PBEsol run on HoAgTe2 (P-421m) finished: net spin moment = 0.97 μB per atom
PBEsol run on Fe3Co2Ni2 (R3m), (11-20) surface, 4.9 Å film finished: calculated band-gap energy = 0.00 eV
r²SCAN run on WRh₂Co, thin (100)-oriented layer, about 8 Å thick ({0001} on the underlying hexagonal axes), with Mo for the outermost Co (remark: doubtful) finished: WF = 5.24 eV
HSE12s run on CsZnBr₃(110) surface (C2/m), 7.7 Å film finished: conduction band minimum below the vacuum level = 2.16 eV
OFR2 run on Hf₅Si₃ (P6₃/mcm), Sb atom occupying a Hf lattice site (15-fold site), 1 in 20 (remark: doubtful: it includes the strain energy of another functional's geometry) finished: energy of substitution = 2.97 eV
PBEsol+DMFT run on Ti₄CrCN₄ (R3̄m), neutral missing C atom, 40-atom cell (remark: doubtful: differences from other cells or methods may come from unequal k-meshes, smearings or other settings) finished: largest paramagnetic-state d-shell local moment at long times = 2.299 μ_B, instantaneous d-shell moment (maximum over sites) = 2.681 μ_B
r²SCAN+rVV10 run on Ti₂Rh₆B(111) surface (Fm3̄m), 4.5 Å film finished: average DOS within approximately ±0.2 eV of the Fermi level = 1.254 states/eV per atom
HSE06 run on Pt₂PdGe (Fmmm), neutral missing Pt atom (13-fold site), 32-atom cell finished: average DOS within approximately ±0.4 eV of the Fermi level = 0.244 states/eV per atom
HSE06 run on Au3Al2 (Pnma) (remark: doubtful) finished: average DOS within approximately ±0.4 eV of the Fermi level = 0.186 states/eV per atom
PET-OMAD-S (machine-learned potential) run on Sc₂Pd₄ZnIn(101̄0) surface (R3̄m), 3.9 Å film finished: specific surface energy = 1.46 J m⁻²
r²SCAN run on K₂SiAs₂ (Ibam), Al atom occupying a Si lattice site, 1 in 10 finished: energy of substitution = -0.20 eV
r²SCAN50 run on RbSnBi (P6₃mc) (remark: doubtful) finished: calculated largest gap near E_F = 1.031 eV, calculated highest occupied to lowest unoccupied eigenvalue gap = 1.031 eV
PBEsol run on Ni₂CuAl(110) surface (Pmmm), 10.3 Å film finished: specific surface energy = 1.88 J m⁻²
PBEsol run on In₄NP₃, thin (112̄0)-oriented layer, about 10 Å thick, with Sb for the outermost P finished: mean nearest-neighbour distance = 2.409 Å, vertical distance between the top and bottom atoms = 9.553 Å, nearest-neighbour distance from a substitution site to the rest of the slab = 2.739 Å
MS-PBEl run on PtBiSe (P213) finished: average DOS within approximately ±0.4 eV of the Fermi level = 0.427 states/eV per atom
PBEsol run on elpasolite-type K₂LiFeF₆, neutral missing Li atom, 40-atom cell finished: calculated highest occupied to lowest unoccupied eigenvalue gap = 0.000 eV
r²SCAN run on Mo4Rh8Co3Ni (Cm) finished: theoretical density = 11.20 g/cm^3, mean nearest-neighbour distance = 2.616 Å, cell parameter a = 10.72 Å, b-axis length = 8.567 Å, c-axis length = 5.377 Å, β angle of the conventional unit cell = 120.0 deg
HSE06 run on SrRu₂O₆ (P3̄1m), Mn atom occupying a Ru lattice site, 1 in 6 finished: calculated highest occupied to lowest unoccupied eigenvalue gap = 0.060 eV, cell spin magnetic moment = 1 μ_B, largest local spin magnetic moment μ_spin = 2.720 μ_B
mBEEF run on Ga₅Al₂As₆Sb (Cm), neutral Sb on the As site (site 6 of 6), 42-atom cell, from the pure elements (remark: doubtful: it includes the strain energy of another functional's geometry) finished: ΔE_f = 0.55 eV
LDA run on 2H-tantalum diselenide, Ca atom occupying a Ta lattice site, 1 in 8 (remark: doubtful: it includes the strain energy of another functional's geometry) finished: energy of substitution = 0.50 eV
HSE06 run on TiTa₅C₃ (R3), Nb atom occupying a Ta lattice site (site 2 of 3), 1 in 20 finished: energy of substitution = 0.20 eV
PBEsol run on Mn2MoWPt2Ni2 (Fmmm) (remark: doubtful) finished: theoretical density = 14.44 g/cm^3, mean nearest-neighbour distance = 2.571 Å, cell parameter a = 7.107 Å, b-axis length = 7.434 Å, c-axis length = 7.809 Å, Mo–neighbour distance averaged over the 12 closest atoms = 2.635 Å
HSE12s run on ZrInTe (I4/mmm), (100) surface, 8.0 Å film (remark: doubtful: it includes the strain energy of another functional's geometry) finished: specific surface energy = 0.98 J m⁻²
LDA run on IrIn3 (Cmcm), Sn substituting for In (3-fold site), 1 in 18 (remark: doubtful: it includes the strain energy of another functional's geometry) finished: energy of substitution = 0.09 eV
vdW-DF2 run on Ta3AlC2 (P63/mmc) finished: average DOS within approximately ±0.4 eV of the Fermi level = 0.222 states/eV per atom
r²SCAN+rVV10 run on RaAs₂O₆(101̄1) surface (P3̄1m), 3.5 Å film finished: conduction band minimum below the vacuum level = 2.55 eV
r²SCAN run on SrNi₂TeO₆ (R3), neutral missing Ni atom (site 2 of 2), 40-atom cell, from the pure elements finished: ΔE_f = 2.42 eV
LDA run on CuGeAsS (R3m), P atom occupying an As lattice site, 12.5% P finished: average DOS within approximately ±0.4 eV of the Fermi level = 0.109 states/eV per atom
LDA run on Ge₅Si₉C₂ (Pm), Al atom occupying a Si lattice site (site 4 of 9), 1 in 18 (remark: doubtful: it includes the strain energy of another functional's geometry) finished: energy of substitution = 0.77 eV
HISS run on LiSnBr₃(112̄0) surface (R3c), 14.4 Å film finished: calculated smallest valence-to-conduction band gap at the same k-point = 3.854 eV
HSE06+D3(BJ) run on Bi₈Se₅Cl (Cm), close pair (remark: doubtful: it includes the strain energy of another functional's geometry) finished: binding energy E_b of the defect pair (negative for attraction) = -0.053 eV
MACE-MPA-0 (machine-learned potential) run on TiNi₂Si₂ (P4/nmm) (remark: without LO-TO splitting) finished: highest Γ-point phonon frequency = 411 cm⁻¹